Calculated properties

According to r²SCAN+rVV10, Rb3K3SrI8 in No. 166 has a mean atoms-in-molecules (AIM) basin volume for Rb of 30.4 Å3, a mean atoms-in-molecules (AIM) basin volume for K of 23.2 Å3, a mean atoms-in-molecules (AIM) basin volume for Sr of 20.6 Å3 and a mean atoms-in-molecules (AIM) basin volume for I of 61.1 Å3.
At the r²SCAN+U level, Tl-1212 TlBa2PrCu2O7 shows an enthalpy of formation of -2.08 eV atom⁻¹.